Computed values

Compound, Symmetry, System, Theory, Conduction band minimum below the vacuum level [eV]
Cs2K2OsO4 (0 1 0), C2/m, thickness t = 6.4 Å, r2SCAN+D3(BJ), 0.84
InClBr2, P1, "2D form, 2-layer", mTASK, 3.42